Simulation summary

| compound | system | functional | remark | TS bond distance of the cleaving H–H bond [Å] | TS imaginary mode frequency with a frozen slab (absolute value) [cm^-1] | transition-state net Bader charge of the adsorbate [e] | ΔZPE‡ (forward) [eV] |
|---|---|---|---|---|---|---|---|
| H2_ads → 2 H_ads on Mo(321) (preadsorbed Cp, 2.4 nm⁻²) | slab cell with a surface area of 1.67 nm² | rev-vdW-DF2 | the layer has a lower arrangement that the search missed | 1.00 | 388 | -0.32 | -0.06 |